Calculated properties

At the SevenNet-l3i5+D3(BJ) (machine-learned potential) level, ZnAl2SnO6 [P-3m1, No. 164] (-2% (0001) biaxial strain) (remark: without LO-TO splitting) shows a highest-frequency Γ mode without LO–TO splitting of 892 1/cm.

At the GFN1-xTB (tight binding) level, ordered Sn0.125Si0.375Ge0.5 [P-4m2, No. 115] ([001] axis strained uniaxially by -1.6%) (remark: without LO-TO splitting) shows a highest-frequency Γ mode without LO–TO splitting of 347 1/cm.

According to LDA, ordered HgSe0.8Te0.2 [I-4m2, No. 119] (remark: without LO-TO splitting) has a highest-frequency Γ mode without LO–TO splitting of 174 1/cm.

At the SevenNet-0+D3(BJ) (machine-learned potential) level, ordered Cd0.2Hg0.8S [I-4m2, No. 119] (remark: without LO-TO splitting) shows a highest-frequency Γ mode without LO–TO splitting of 269 1/cm.

At the PET-OMat-S (machine-learned potential) level, LuPtSn2 [P4/mmm, No. 123] (remark: without LO-TO splitting) shows a highest-frequency Γ mode without LO–TO splitting of 163 1/cm.

According to LDA, HgSb3 [Pm-3m, No. 221] (remark: without LO-TO splitting) has a highest-frequency Γ mode without LO–TO splitting of 84 1/cm.

According to GGA-PBE, Cu2SnO4 [Fd-3m] (remark: without LO-TO splitting) has a highest-frequency Γ mode without LO–TO splitting of 556 1/cm.

According to MACE-MPA-0 (machine-learned potential), AgInSn2 [P-6m2, No. 187] (remark: without LO-TO splitting) has a highest-frequency Γ mode without LO–TO splitting of 137 1/cm.

According to PBE+D3(BJ), KNbCl6 (potassium hexachloroniobate(V)) [F-43m, No. 216] ((001) in-plane biaxial strain of +2.4%, no out-of-plane cell relaxation) (remark: without LO-TO splitting) has a highest-frequency Γ mode without LO–TO splitting of 357 1/cm.

At the PET-OMat-S (machine-learned potential) level, ordered Cd0.5Hg0.5Se0.5Te0.5 [R3m, No. 160] (remark: without LO-TO splitting) shows a highest-frequency Γ mode without LO–TO splitting of 147 1/cm.

At the PET-MAD-S 1.6 (machine-learned potential) level, ordered Ga0.5Al0.5P [P3m1, No. 156] ([0001] axis strained uniaxially by +0.8%) (remark: without LO-TO splitting) shows a highest-frequency Γ mode without LO–TO splitting of 431 1/cm.

According to MACE-MPA-0 (machine-learned potential), Ni2PCl [P-4m2] (+3% biaxial strain in the (001) plane) (remark: without LO-TO splitting) has a highest-frequency Γ mode without LO–TO splitting of 357 1/cm.

At the SevenNet-0 (machine-learned potential) level, Fe2IrNi5 [I4/mmm] (remark: without LO-TO splitting) shows a highest-frequency Γ mode without LO–TO splitting of 265 1/cm.

At the PET-OMat-S (machine-learned potential) level, PbLaAl2O6 [R32] (remark: without LO-TO splitting) shows a highest-frequency Γ mode without LO–TO splitting of 699 1/cm.

According to PET-OMat-S+D3(BJ) (machine-learned potential), ordered GaSe0.25S0.75 [P3m1, No. 156] (remark: without LO-TO splitting) has a highest-frequency Γ mode without LO–TO splitting of 348 1/cm.

At the MACE-MPA-0+D3(BJ) (machine-learned potential) level, Cd4Zn2SeS5 [P3m1] (remark: without LO-TO splitting) shows a highest-frequency Γ mode without LO–TO splitting of 320 1/cm.